Computed values

HSE06 hybrid DFT predicts that Ag2SrGeS4 (Pmn21) (+3% (100) biaxial strain) has a theoretical smallest direct gap of 2.688 eV, an energy relative to the unstrained cell of 3.050 meV/atom and a mean in-plane stress, positive in tension of 0.719 GPa.
r2SCAN meta-GGA predicts that PbCdSSe (R-3m) (on the lattice of PbHgSSe) has a theoretical smallest direct gap of 1.087 eV.
HSE06 hybrid DFT predicts that stannite-type silver zinc tin sulfide (under 6 GPa pressure) has a theoretical smallest direct gap of 1.563 eV.
GW (G₀W₀@HSE06) gives sulvanite-type copper tantalum sulfide (P-43m) (remark: doubtful: the step to a band edge, which was taken from another method's bands, may not hold here) a theoretical smallest direct gap of 3.457 eV.
GW (G₀W₀@r²SCAN) predicts that sodium pyrosilicate (Na6Si2O7) (P2/c) (+1% (001) biaxial strain) has a theoretical smallest direct gap of 6.216 eV.
GW (G₀W₀@HSE06) predicts that Ti3ZrO8 (P-42m) has a theoretical smallest direct gap of 4.387 eV.
TASK gives Ti3Ca4O10 (I4/mmm) a theoretical smallest direct gap of 3.154 eV.
r2SCAN meta-GGA gives RbTaP2O8 (C2/m) (+1.5% uniaxial strain along [001], other dimensions held) a theoretical smallest direct gap of 4.011 eV.
rev-vdW-DF2 gives Mo2WTe6 (P-6m2) a theoretical smallest direct gap of 0.959 eV.
DD-RSH-CAM gives 2H-YCuO2 (P63/mmc) (-2.4% biaxial strain in the (10-10) plane) a theoretical smallest direct gap of 4.810 eV.
DFT (PBEsol) predicts that TiCdN2 (I41/amd) (in the CdHfN2 lattice) (remark: doubtful: the gap is so narrow that the bands may be crossed or inverted) has a theoretical smallest direct gap of 0.670 eV.
DFT (PBEsol) gives Cu2BeGeS4 (I-4) a theoretical smallest direct gap of 1.083 eV.
B1WC predicts that Ba4Ca2SnGeTe8 (C2/m) has a theoretical smallest direct gap of 2.332 eV.
PBEsol+D3 gives C18H12N4 (P-1) (at 2 GPa) a theoretical smallest direct gap of 1.281 eV.
RS-DDH gives Ga2Al2BaO7 (P63/m) (under 1.5 GPa pressure) a theoretical smallest direct gap of 7.130 eV.
rSCAN predicts that CaLa2HfO6 (P-6m2) has a theoretical smallest direct gap of 0.660 eV.
HSE06 hybrid DFT predicts that Sc4Pb3O9 (R3) has a theoretical smallest direct gap of 3.384 eV and a hole mass (harmonic mean over directions) of 1.171 m_e.
HSE06 hybrid DFT predicts that ordered Hg0.25Zn0.75S (P3m1) (-2% (0001) biaxial strain) has a theoretical smallest direct gap of 1.804 eV and a hole mass (harmonic mean over directions) of 0.545 m_e.
rVV10 predicts that Si2H2Cl4 (P21/c) (+0.5% uniaxial strain along [001]) has a theoretical smallest direct gap of 4.418 eV.
optB88-vdW predicts that C14H12F4Br2N2 (P21/c) has a theoretical smallest direct gap of 3.463 eV.
HSEsol gives M'-LuTaO4 (P2/c) (+2% biaxial strain in the (100) plane) a theoretical smallest direct gap of 5.948 eV.
HSE06+D3 gives beta-arsenic telluride (R-3m) (uniaxial [0001] strain of +1.6%) a theoretical smallest direct gap of 0.519 eV. Experiment gives unstrained As2Te3 (C2/m) a band gap of 1.0 eV (298 K).
HSE06 hybrid DFT predicts that Rb2Si3Te5 (C2/m) has a theoretical smallest direct gap of 0.479 eV.
rev-vdW-DF2 gives BiSe2 (C2/m) (-3.6% uniaxial strain along [010]) a theoretical smallest direct gap of 0.582 eV.